Simulation summary

At the RPBE level, diffusion of the interstitial C along the coincidence interface of RuAl(110) with N-terminated TiN(111) (13:21 coincidence cell, rotation angle 11.3°, TiN strained by 1.7% and -1.2%) (remark: the same calculation in r2SCAN missed its lab check; an idealized interface) shows a migration barrier (along [001]) of 1.78 eV, a migration barrier (along [1-10]) of 1.78 eV, a migration barrier in the easiest direction minus the bulk's of 0.23 eV and a migration barrier in the easiest direction minus the bulk's, plus the segregation energy of -0.06 eV.

According to PBEsol on rescaled r²SCAN geometries, (111) cleavage with Bi replacing Cu atoms at the fracture plane in copper (Cu) (Fm-3m) (bismuth sheet concentration 2.01/nm², equivalent to 1 in every 9 primitive planar cells, neutral supercell, split at an interlayer distance of 2.06 Å) (remark: the same calculation in r2SCAN missed its lab check) has a change in the relaxed work of separation per Bi atom (its segregation energy from the crystal to the new surface, negative if it embrittles) of -2.70 eV and a relative change in the relaxed work of separation (from the pure crystal's) of -26.6 %.

According to r²SCAN on HSE06 geometries, C incorporated on the Al sublattice next to Si incorporated on the Al sublattice (CAl–SiAl) in corundum (alumina) (spin-1/2 center with charge +1 and roughly C3 symmetry) has a net spin on all the Al atoms of 0.05 electrons, a net spin on all the C atoms of 0.69 electrons, a net spin on all the O atoms of 0.26 electrons and a net spin on all the Si atoms of 0.00 electrons.

At the HSE06 on r²SCAN geometries level, F-43m InSb containing 4.5×10²⁰ cm⁻³ of B_In defects (3.12% of In sites) (ordered doping with neutral centers, lattice parameters constrained to undoped r2SCAN+rVV10 values, excluding spin-orbit coupling) (remark: this method missed its lab check) shows a theoretical change in the band gap on doping (between the host-like band edges) of -0.150 eV.

At the ωB97M-V//r²SCAN+rVV10 level, InMe3 adsorbed on fluorinated MgO(111), with 13.1 bridging F per nm² (coverage 1.09 per nm², intact) (remark: not checked against measurements) shows an adsorption energy (negative if bound) of -0.47 eV.

At the GGA-PBEsol level, Pb at the Σ9 symmetric tilt boundary with GB plane (114) and tilt axis [1-10] in bcc Mo (0.84 nm² per solute atom) (remark: the same calculation in r2SCAN missed its lab check) shows a segregation energy from a substitutional site in bulk Mo (negative if bound) (most stable site) of -1.87 eV.

At the r²SCAN+rVV10 level, polar orthorhombic (Pca21) ZrO2 with Mg on 3.12% of the cation sites, compensating vacancies on 1.56% of the O sites and uncompensated vacancies on 1.56% of the O sites (stress-free, one quasi-random Zr31MgO62 cell, uniform polarization reversal with oxygen crossing the cation planes, through Pbcm) shows a volume per cation site (at the transition state) of 32.95 Å³ and a theoretical band gap (at the transition state) of 1.54 eV.

At the binary-encounter-Bethe (BEB) theory on G0W0 levels//ωB97X-D3(BJ) level, gaseous SiF2I (name: difluoroiodosilyl radical) (remark: not checked against measurements) shows a total electron-impact ionization cross section at 70 eV of 9.81 Å², a total electron-impact ionization cross section at 100 eV of 9.53 Å², a total electron-impact ionization cross section at 200 eV of 7.64 Å², a total electron-impact ionization cross section at 500 eV of 4.56 Å² and a total electron-impact ionization cross section at 1000 eV of 2.79 Å².

At the r²SCAN+rVV10 level, fluorinated anatase TiO2(001), with 4.7 terminal F per nm², after adsorbing 0.8 HF per nm² (1.28 nm² cell) (remark: a rebuilt layer, which a real surface needn't reach) shows a number of broken back bonds in the cell of 1.

According to r²SCAN, a metal with a share of the trapped electrons at interstitial H (charge -1; with two electrons trapped on metals) in InGaZnO4 in the amorphous phase (remark: such values missed their lab check; a learned potential made the glass; some sites may ionize in a larger cell; some sites aren't minima in HSE06; most sites include a lasting rearrangement of the glass; most sites are probably less stable than at charge +1) has a size of the quadrupole coupling C_Q of ⁶⁷Zn (mean over 24 sites where that is Zn) of 22.6 MHz, a size of the quadrupole coupling C_Q of ⁶⁷Zn (lowest of 24 sites where that is Zn) of 12.1 MHz, a size of the quadrupole coupling C_Q of ⁶⁷Zn (highest of 24 sites where that is Zn) of 47.0 MHz, a scatter (1σ) of the size of the quadrupole coupling C_Q of ⁶⁷Zn (over 24 sites where that is Zn) of 8.5 MHz and a size of the quadrupole coupling C_Q of ⁶⁷Zn (mean over the 20 sites where it's bonded to 3 O) of 22.7 MHz.

According to r²SCAN+rVV10, polar orthorhombic (Pca21) HfO2 with Y on 6.25% of the cation sites and Ta on 6.25% of the cation sites (coherent with the (001) plane of the polar phase at 0% biaxial strain, in its own most stable orientation, one SQS supercell (Hf28Y2Ta2O64)) (remark: not checked against measurements) has an energy relative to the polar Pca21 film of 0.0 meV per formula unit.

According to PBEsol on HSE06 geometries, Nb incorporated on the Zr sublattice next to Sc incorporated on the Zr sublattice (NbZr–ScZr) in monoclinic zirconia (charge -1, spin 1/2, about C1 symmetry, nucleus: Nb with 7 O at 1.96 to 2.31 Å, part of the defect and with the most spin) (remark: transition-metal guests' couplings missed their lab check; much of the isotropic part may be the PAW potential's error; the PAW potential put a test molecule's isotropic part far off; the orbital term is left out, and may be large) has an isotropic ⁹³Nb hyperfine coupling a of -119 MHz.

At the HSE level, Fe on B's site in cubic BAs (F-43m) (net spin 5 μB at charge 0 and 4 μB at charge -1) (remark: the spin is unsure) shows a transition level above valence band (0/-1) of 0.55 eV and a transition level below conduction band (0/-1) of 1.28 eV.

According to harmonic transition-state theory on r²SCAN+rVV10//rev-vdW-DF2, Ti(CH3C(CH3)O)* → Ti* + CH3C(CH3)O* on Ti5Si3(0001) (mixed Si/Ti termination) (remark: the same calculation in rev-vdW-DF2 missed its lab check on barriers; run without spin, with rev-vdW-DF2's change with spin added; the program warned about an electronic state) has a log10 of the backward rate constant in s⁻¹ (300 °C, per site at unit coverages) of 7.7.

According to r²SCAN on r²SCAN+rVV10 geometries, an O atom (in HO2; bonded to H and O; donating an H bond to O) of reacted O3 (split into HO2 (with H from the slab, on Hf) and H2NO (with NH2 from the slab, with no bond to the surface)) on aminated monoclinic HfO2(001), with 3.8 bridging NH2 and 3.8 bridging OH per nm² (coverage 0.95 per nm²) (remark: the surface is metastable, as it has a lower form; other products may be lower) has a Bader charge of O (ground state) of -0.58 e.

According to r²SCAN, K on Ti's site in amorphous Ti42Si8N50 (mean over sites) (remark: a learned potential made the glass) has a Bader charge of K of 0.70 e, a Bader volume of K of 14.5 Å³, a magnetic moment of K of 0 μB and a distance from K to its nearest atom of 2.45 Å.

According to r²SCAN+rVV10, the reaction Fe(CO)5 → Fe(CO)4* + CO (neutral ligand's displacement) on β-Si3N4(0001) with 6.0 surface NH2 and 6.0 surface NH species per square nanometre (surface cell area 1.50 nm²) has a length of the new Fe-N bond in the product of 2.10 Å.

According to HSE06 on r²SCAN geometries, an O atom (bonded to 2 In and 1 Ga; 3.97 Å from the defect) at an O vacancy holding one H (charge +1; as H on metal; the missing O was bonded to 4 In; nearest metals In at 2.1 Å, In at 2.1 Å, In at 2.4 Å, In at 2.5 Å and Ga at 3.4 Å) in a-InGaO (In:Ga = 2:1) (remark: such values missed their lab check; a learned potential made the glass) has a quadrupole coupling C_Q of ¹⁷O of 5.26 MHz.

According to LAK on r²SCAN geometries, an O atom (bonded to 3 In at 2.00 to 2.11 Å) in a-InZnO (In:Zn = 2:1) (melt-quench model no. 7, without defects) (remark: such values missed their lab check; a learned potential made the glass) has a quadrupole coupling C_Q of ¹⁷O of 4.22 MHz.

At the rev-vdW-DF2 level, Ru(CH3C(CH)C(CH2)CH3)* → Ru* + CH3C(CH)C(CH2)CH3* on RuAl(110) (mixed Al/Ru termination) shows a Ru-C distance in the transition state (breaking bond) of 2.99 Å, a magnitude of the transition state's imaginary frequency (rigid slab) of 38 cm-1, a net Bader charge on the adsorbate in the transition state of -1.60 e and a zero-point correction to the forward barrier of -0.07 eV.

According to GGA-PBEsol, the band of the C-O stretch of CO bonded to Ni (one mode per cell) at the reacting site after the step Ni(CO)4 → Ni(CO)3* + CO* on clean Ru(0001) surface (1.0 nm² supercell) (remark: the product may have lower forms) has a mean length of the stretching bonds of 1.149 Å.

At the r²SCAN level, a Ga atom (bonded to 5 O; 2.89 Å from the defect) at interstitial H (charge +1; as a hydroxyl; nearest metals Zn at 2.4 Å, Ga at 2.6 Å, In at 2.7 Å, Ga at 2.9 Å and Ga at 3.3 Å) in amorphous mixed oxide of indium, gallium and zinc in the atomic proportions 1:4:1 (remark: not checked against measurements; a learned potential made the glass; without the cell's charged background, about 0.2 eV higher per unit of positive charge; with the core hole its sign may differ) shows an initial-state Ga 1s binding-energy shift (relative to its element's mean in the defect-free film) of -0.11 eV and an initial-state Ga 1s binding-energy shift (relative to the same atom without the defect) of 0.06 eV.

At the ωB97X-D3(BJ) level, the gas-phase proton-transfer reaction Ti(CH3)Cl3 + N2H4 → Ti(NH2NH)(CH3)Cl2 + HCl shows a Ti-Cl distance (reacting bond in the first reactant) of 2.17 Å, a Ti-Cl Mayer bond order (reacting bond in the first reactant) of 1.15, a Hirshfeld charge on the Ti in the first reactant of 0.45 e, a H-N distance (reacting bond in the second reactant) of 1.02 Å and a H-N Mayer bond order (reacting bond in the second reactant) of 0.99.

According to r²SCAN+rVV10, a loss peak (mostly the symmetric C-H stretch of CH3 bonded to Si) in the infrared difference spectrum (after less before, reacting groups only, field normal to the surface, 20 cm-1 line width) of the step O-SiMe3* + WF6 → O-WF5* + SiMe3F (earlier: SiMe3(NMe2) binds at O-H and loses NMe2 as HNMe2) on α-cristobalite SiO2(101) with a single-silanol density of 4.9 nm⁻² (1.6 nm² supercell) (remark: not checked against measurements; the product may have lower forms) has an infrared intensity lost (per cell, as that of one line of the same height) of 2.1 km/mol.

According to PBEsol ΔSCF on r²SCAN geometries, a Ti atom (bonded to 5 N at 1.98 to 2.17 Å and 1 F at 2.03 Å; bonded to the added F; in the electrode's outer plane) at interstitial F (1.7 Å into the amorphous HfO2 from the electrode's outer plane) in a stack of TiN(001)/amorphous HfO2/TiN(001) (remark: atoms' shifts narrowly missed their lab check; one small model of the interface; the stack has a lower, rebuilt form; includes a wider rearrangement of the stack; atoms move off their sites) has a core-level Ti 2p binding-energy shift (relative to the same atom without the defect) of -0.08 eV, an initial-state part of the Ti 2p shift (relative to the same atom without the defect) of -0.13 eV and a final-state (screening) part of the Ti 2p shift (relative to the same atom without the defect) of 0.05 eV.

According to r²SCAN, substitutional indium on an copper site in a-Cu50Ta50 (site average) (remark: not checked against measurements; a learned potential made the glass; only 2 sites gave a value) has a substitution energy (against bulk In and bulk Cu) of 0.53 eV.

At the transition-state theory with Eckart tunneling on ωB97M-V//ωB97X-D3(BJ) level, the gas-phase oxidative addition of NH3 to Ru(CH2CHCH2)2 to form RuH(CH2CHCH2)2(NH2) (remark: this method missed its lab check on rates; may be far slower at low pressure) shows a log10 of the rate constant in cm³ molecule⁻¹ s⁻¹ (100 °C, high-pressure limit) of -17.3, a log10 of the rate constant in cm³ molecule⁻¹ s⁻¹ (200 °C, high-pressure limit) of -16.7, a log10 of the rate constant in cm³ molecule⁻¹ s⁻¹ (300 °C, high-pressure limit) of -16.2 and a log10 of the rate constant in cm³ molecule⁻¹ s⁻¹ (400 °C, high-pressure limit) of -15.8.

At the DD-RSH-CAM level, Y incorporated on the Bi sublattice (YBi) in rhombohedral bismuth telluride shows a distance from the Y atom to its nearest neighbour, Te (charge 0) of 3.08 Å and a displacement of the Y atom from the lattice site (charge 0) of 0.17 Å.

At the DD-r²SCAN level, Sn incorporated on the Zn sublattice next to a H interstitial (Sn_Zn–H_i) in wurtzite zinc oxide (spin-polarized, total moment 0 μB at charge state +3 and 1 μB at charge state +2, not the lowest-energy structure but a metastable one at charge state +3) (remark: one charge is never the lowest (negative U); the pair isn't bound at some charges) shows a transition level above valence band (+3/+2) of 2.10 eV and a transition level below conduction band (+3/+2) of 1.25 eV.

At the r²SCAN+rVV10 level, the reaction AsH3(g) → AsH2* + H* (dissociative adsorption) at the two atoms of one dimer (bare As and bare As) on bare AlAs(001)-c(4×4)β (middle dimer of its block, 1.28 nm² cell) shows a change in the cell's outward dipole (at the transition state, from the surface before the step) of 0.01 e Å and a Hirshfeld charge of the reacting H atom (at the transition state) of -0.01 e.

According to r²SCAN on HSE06 geometries, B on C's site next to O on C's site in C (Fd-3m) (charge -2, spin 1/2, about C1 symmetry, nucleus: B with 1 O at 1.44 Å and 3 C at 1.57 to 1.61 Å, part of the defect, 2.77 Å from the atom with the most spin) has a quadrupole coupling eQVzz/h of ¹¹B of 1.67 MHz and a net spin on the atom (in its Voronoi cell) of 0.000 electrons.

According to r²SCAN+rVV10, the reaction H* + H* → H2(g) (recombinative desorption; both atoms leave one Si atom) with both atoms from the first of two neighbouring top atoms that aren't dimerised (SiH-H and SiH-H) on H-covered Si(001)-2×1, strained by −1.5% in its plane (2.29 nm² cell) has a Si-H distance at the transition state (a bond that the reaction breaks, shorter of two) of 1.76 Å, a Si-H distance at the transition state (a bond that the reaction breaks, longer of two) of 1.91 Å and a lower bound on the transition state's imaginary frequency of 82 cm-1.